First-principles data

Compound & Case & Theory & Remark & Result \\
\hline
cleavage of SiH$_2$I$_2$* into SiHI$_2$* and H* on NiSi(111) with Ni/Si termination and 1.9 preadsorbed EtCp per nm² & periodic surface cell of 1.54 square nanometres & RPBE//rev-vdW-DF2 & not checked against measurements & ΔE of reaction with adsorbates at infinite separation -1.35 eV \\
GeO$_2$ glass & reaction Ge-O + NH3 → Ge-NH2 + H-O of one molecule with one Ge-O bond, molecular precursor state at one 114° Ge–O–Ge bridge selected for a low transition state, bond to be broken 1.77 Å, 4 O on the attacked Ge, 2 Ge on the leaving O & r²SCAN+rVV10 & a learned potential made the glass & net atomic charge on the attacked Ge (Bader) 2.50 e; AIM charge on the departing oxygen atom -1.21 e; AIM charge on the nitrogen atom from the reactant molecule -1.33 e; Bader charge on the transferred H atom 0.48 e \\
H$_2$* → 2 H* on Al/Rh-terminated RhAl(110) with 8.9 CH$_3$ per nm² preadsorbed & periodic surface cell of 1.01 square nanometres & RPBE//rev-vdW-DF2 & getting through the layer probably has a higher barrier; it binds differently on the clean surface & E$_{TS}$(covered) − E$_{TS}$(clean), both relative to the gas phase 0.69 eV \\
In$_2$O$_3$ in the amorphous phase & O atom (bonded to 3 In at 2.03 to 2.15 Å) (the higher in coupling of 2 such), undefected host, quenched structure no. 7 & r2SCAN meta-GGA & such values missed their lab check; a learned potential made the glass & NQCC C_Q for ¹⁷O 4.35 MHz; EFG asymmetry parameter η 0.82 \\